compound  system  theory  remark  forward reaction barrier [eV]  ETS − EFS [eV]
V_O near the SiO₂/polar-face 4H-SiC interface (model 4)  3.3 Å into the amorphous SiO2 from interface 1, the Si face, (0001), of 4H-SiC against SiO2, total charge 0, reaction: Si-Si + a free H atom → Si• + H-Si, or a bridge of H  RPBE  one path at one site in one model; may include a change elsewhere in the stack; a doubtful saddle; no saddle lies above both ends; not checked against measurements  0.00  1.70